According to r2SCAN+rVV10, a free-standing (010) film of 6 cation layers cut from antipolar orthorhombic (Pbca) Hf0.5Zr0.5O2 (indexed on a 10.0 × 5.2 × 5.1 Å cell, Hf and Zr in alternate planes, in-plane lattice relaxed, with areas as cut, bare) (remark: not checked against measurements) has a lower principal in-plane strain from the bulk's lattice (positive if tensile) of 0.11 %, a higher principal in-plane strain from the bulk's lattice (positive if tensile) of 1.16 % and an energy gained by relaxing the in-plane lattice of 4.7 meV per cation.
According to r2SCAN+rVV10, an unsupported 8-cation-layer (011) slab cleaved from ferroelectric o-ZrO₂ (Pca21) (pristine surfaces, polar along [001], lateral lattice parameters relaxed, initial cell areas, faces identified by the initial polarization) (remark: not checked against measurements; the film left that phase as it relaxed, and what it became depends on the search) has a lower principal in-plane strain from the bulk's lattice (positive if tensile) of -5.16 %, a higher principal in-plane strain from the bulk's lattice (positive if tensile) of 2.67 % and an energy gained by relaxing the in-plane lattice of 87.8 meV per cation.
According to r2SCAN+rVV10, an m-HfO₂ (110) slab in vacuum (P21/c, 8 cation layers) (relaxed in-plane lattice parameters, as-cut surface areas, clean surfaces) (remark: not checked against measurements) has a lower principal in-plane strain from the bulk's lattice (positive if tensile) of -1.39 %, a higher principal in-plane strain from the bulk's lattice (positive if tensile) of 1.76 % and an energy gained by relaxing the in-plane lattice of 10.4 meV per cation.